{"formula": "tetragonal YBiO2I2", "sg": "No. 99", "xc": "DD-r2SCANH", "calculated smallest direct gap [eV]": 3.667}